Simulation summary

Calculations on a single Co adatom on Co(0001) under 3% of biaxial compression with r2SCAN+rVV10 (remark: this method missed its lab check on metal adatoms) yield an adatom adsorption energy E_ads (gas-phase atom as zero, negative if bound) of -3.902 eV.